crystal & space group & case & functional & remark & result \\
\hline
monoclinic BaSF (100) & C2/m & 5.9 Å film & GGA-PBEsol & - & valence band maximum below the vacuum level 3.41 eV \\
monoclinic GdLuNi4Al10 & C2/m & - & GGA-PBEsol & - & volume per atom 15.9 A^3/atom \\
rhombohedral sodium manganese trichloride (10-11) & R-3 & 21.6 Å film & GGA-PBEsol & - & net magnetic moment μ 1.00 Bohr magnetons per atom \\
KNaLi2S2 & P4mm & Ba substituting for K, 1 in 4 & HSE & doubtful: it includes the strain energy of another functional's geometry & substitution energy 0.50 eV \\